Calculated properties

With r2SCAN with half a core hole, we obtain for an O atom (neighbours Zn at 1.91 Å (which has 3 O), Ga at 1.93 Å (4 O), Zn at 2.12 Å (4 O), In at 2.26 Å (5 O); 2.48 Å from the defect) at an O vacancy (charge +2; the missing O was bonded to 2 In and 1 Zn; nearest metals In at 2.2 Å, In at 2.4 Å, Zn at 2.6 Å, Zn at 3.7 Å and Zn at 3.7 Å) in InGaZnO4 in a low-density amorphous state at 5.53 g/cm³ (broadened by 1 eV, energy scale aligned to the experimental peak of ZnO) (remark: not checked against measurements; a learned potential made the glass) an O K-edge absorption cross section at the 1st of 2 peaks of 1.49 Mb and an absolute height of the 2nd of 2 peaks in the oxygen K-edge absorption spectrum of 1.01 Mb.
With DFT-PBEsol, we obtain for an isolated Bi adatom on the clean p(2×2) buckled-dimer Ge(100) surface (before reaction with the surface) (remark: the same calculation in r2SCAN+rVV10 missed its lab check; may include a change of the surface itself) a single-atom adsorption strength relative to the gas-phase atom (higher = more strongly bound) of 2.62 eV.
Calculations on a Ga atom (bonded to 4 O; 3.78 Å from the defect) at interstitial H (charge -1; as a hydroxyl; nearest metals Ga at 2.5 Å, Ga at 2.6 Å, In at 2.9 Å, In at 3.1 Å and Ga at 3.3 Å) in amorphous ternary oxide containing indium and gallium in a mole ratio of 1 to 2 with DFT-r2SCAN (remark: not checked against measurements; a learned potential made the glass; it may ionize in a larger cell; metals trap two of the electrons, and in HSE06 such forms are almost never as stable as charge +1; without the cell's charged background, about 0.2 eV higher per unit of positive charge; with the core hole its sign may differ) yield an initial-state Ga 1s core-level binding energy shift relative to the Ga average in the defect-free film of -0.06 eV and an initial-state ΔBE(Ga 1s) vs. the same atom without the defect of 0.13 eV.
Calculations on La- and Cl-doped o-ZrO2 (Pca2₁), La on 6.25% of cation sites and Cl on 3.12% of anion sites (fully relaxed, single Zr30La2O62Cl2 SQS) with DFT (LDA) (remark: not checked against measurements) yield an a-axis lattice parameter of 5.273 Å, a b lattice parameter of 5.081 Å and a lattice constant c of 5.089 Å.
Calculations on one impact of a neutral 25 eV Ar atom on α-quartz SiO2(0001) with 9.7 geminal silanols per nm², after 9.7 exchanges per nm² of OH for F (incident along the normal, on a line that passes 1.19 Å from F 1.3 Å above the top and 1.39 Å from Si at the top, slab at 0 K, at the moment of the greatest force on the projectile) with r2SCAN molecular dynamics (remark: one trajectory, not a mean) yield a force felt by the impacting particle of 17.4 eV/Å, a distance between the projectile and the nearest F atom of 1.74 Å, a projectile depth below the topmost host atom (negative if above) of -2.26 Å and a projectile kinetic energy of 17.92 eV.
With r2SCAN on HSE06 geometries, we obtain for a Nb_Hf-N_O pair in monoclinic hafnium dioxide (charge -1, spin 1/2, on the O site with 4 Hf at a mean 2.20 Å, about C1 symmetry, nucleus: O with 3 Hf at 2.13 to 2.25 Å and 1 Nb at 2.17 Å, 2.17 Å from the atom with the most spin) a site spin magnetisation (Voronoi-cell integration) of 0.022 electrons.
Calculations on RuCl2(CO)3* → RuCl(CO)3* + Cl* on Ru(0001) precovered with 23.6 B/nm² (supercell area of 1.02 nm²) with harmonic transition-state theory on r2SCAN+rVV10//rev-vdW-DF2 (remark: the same calculation in rev-vdW-DF2 missed its lab check on clean surfaces' barriers; the layer has a lower arrangement that the search missed; the saddle has no imaginary mode on a rigid slab; the search may have missed a lower arrangement of the layer; may be too fast, as any rise to the separated fragments isn't counted; further bonds break past the saddle) yield a log10 of the probability of reaction per surface impingement from the gas at 300 °C of 0.0.
Calculations on polar orthorhombic ZrO2 (space group Pca2_1) with 12.5% of the cations replaced by Sc and 6.25% by W (zero external stress, single Zr26Sc4W2O64 SQS cell, concerted ferroelectric switching by O migration across the cation layers via Pbcm) with r2SCAN+rVV10 yield a mean displacement of the anion sublattice relative to the cation sublattice of 0.723 Å and an effective charge of an anion over its travel of -2.04 e.